crystal  space group  system  method  remark  complex binding energy ((Si_Hf–Y_Hf)^2+ formed from Si_Hf^1+ + Y_Hf^1+, energy cost of separating the pair) [eV]
HfO2 (hafnium oxide)  Pca2_1  Y_Hf–Si_Hf complex  HSE  the host may rearrange around Si_Hf–Y_Hf(+2); the host may rearrange around Y_Hf(+1)  0.46